| formula | symmetry | case | method | result |
|---|---|---|---|---|
| D022 NbPd3 | I4/mmm, tetragonal | -1.5% (110) biaxial strain | PBEsol | density of states within about 0.2 eV of the Fermi energy 0.462 states/eV per atom; average electron speed at the Fermi level 4.585 10⁵ m/s; energy difference ΔE with respect to the unstrained lattice 9.327 meV atom⁻¹; mean in-plane normal stress in the tension-positive convention -6.496 GPa |
| Pt3Si | C2/m, monoclinic | - | r2SCAN | density of states within about 0.2 eV of the Fermi energy 0.194 states/eV per atom |
| Cd3STe2 | Imm2, orthorhombic | -3% (001) biaxial strain | SOGGA | average volume per atom 29.8 Å³/atom |
| Fe5Pd6Ge | Immm | - | PBEsol+DMFT | largest local d moment surviving at long times in the paramagnet 2.789 μ_B; largest equal-time local magnetic moment of any d shell 2.924 μ_B |
| Al3B2As5 | Imm2, orthorhombic | - | PBEsol | m_e* 0.30 mₑ |
| BaCaBiBr | R-3m, rhombohedral | - | LAK | hole effective mass (harmonic mean over directions) 1.498 mₑ |
| Co3AgCu4In4 | P3m1 | - | PBEsol | ΔH_f 0.18 eV per atom |
| YCd2Al2 | I4/mmm, tetragonal | - | PBEsol+SOC | density of states within about 0.2 eV of the Fermi energy 0.243 states/eV per atom |